Computed values

Sb2S3, iodine substituting for sulfur (6-fold site) in a sheet, biaxial strain ε∥ = -0.5%, I doping level 16.7% / PBEsol (remark: doubtful) / WF: 5.06 eV
α-GeTe (#160), (11-20) surface plane, 12.7 Å thick film / HSE06@PBE / conduction band minimum below the vacuum level: 3.88 eV; vs observed: GeTe (R3m): electron affinity = 4.2 eV (2e+20 carriers per cm³, from Al-Al2O3-GeTe junction, tunnelling)
GdBi2O4I (P4/mmm), Y substituting for Gd, 1 in 4 / PBEsol / computed largest gap near EF: 1.361 eV / computed energy of the lowest unoccupied state relative to the highest occupied state: 1.361 eV
Co, thin film exposing the (0001) face, about 10 Å thick, with copper in place of the outermost cobalt / PBE / WF: 4.94 eV
trigonal Sn3SeTe2 (#164), (10-10) surface plane, 15.1 Å thick film / LDA / ionization energy: 4.49 eV
orthorhombic SnIn2Au2Sb (#38) / MACE-MPA-0 (machine-learned potential) / ΔHf: -0.16 eV/atom
orthorhombic MoW (#67) / PBEsol / mean atomic volume: 15.5 A^3/atom
Pd3P2S8 (P-3m1), As substituting for P, 1 in 4 / r²SCAN+D3(BJ) / lattice parameter a: 6.880 angstrom / c-axis length: 7.273 angstrom / average distance from the dopant site to its 4 nearest neighbors: 2.201 angstrom / lattice volume change on a per-atom basis: 0.968 %
monoclinic BiSbSeTe2 (#12), 2D sheet, 1-layer / PBE+D3(BJ) / conduction band minimum below the vacuum level: 4.30 eV
AgCuAl2 (P4mm), (110) surface, 9.9 Å film / PBE+D3(BJ) / WF: 4.36 eV
monoclinic BiSb3Se3Te3 (#8) / r2SCAN (remark: doubtful: it includes the strain energy of another functional's geometry) / ΔHf: -0.22 eV/atom
CuPt-ordered Ga2PAs, neutral vacant gallium site (next to 1 As and 3 P), 28-atom cell, chemical potentials of the pure elements / PET-OMAD-S+D3(BJ) (machine-learned potential) / E_f: 3.92 eV